According to r²SCAN, Sc5Ge3C (space group No. 193) has a C 2p orbital occupancy per atom of 3.4 and a carbon 2p band centre (filled states only, Fermi level at zero) of -2.21 eV.
At the r²SCAN level, SnZnY2 (space group No. 11) shows an Y 4d orbital occupancy per atom of 2.1, an yttrium 4d band centre (filled states only, Fermi level at zero) of -1.52 eV, a Zn 3d orbital occupancy per atom of 9.9, a zinc 3d band centre (filled states only, Fermi level at zero) of -7.11 eV, a Sn 5s orbital occupancy per atom of 1.4 and a tin 5s band centre (filled states only, Fermi level at zero) of -7.56 eV.
At the r2SCAN+U level, Ti4CeSr3O12 (space group No. 6) shows a Ce 5d orbital occupancy per atom of 1.1, a cerium 5d band centre (filled states only, Fermi level at zero) of -5.87 eV, a Ce 4f orbital occupancy per atom of 1.2, a cerium 4f band centre (filled states only, Fermi level at zero) of -1.67 eV, a Ti 3d orbital occupancy per atom of 2.0 and a titanium 3d band centre (filled states only, Fermi level at zero) of -5.92 eV.
At the r2SCAN+rVV10 level, Bi3Te2Se (space group P-3m1) shows a Bi 6s orbital occupancy per atom of 1.9, a bismuth 6s band centre (filled states only, Fermi level at zero) of -11.09 eV, a Bi 6p orbital occupancy per atom of 2.7, a Te 5s orbital occupancy per atom of 1.9, a tellurium 5s band centre (filled states only, Fermi level at zero) of -11.43 eV and a Te 5p orbital occupancy per atom of 4.4.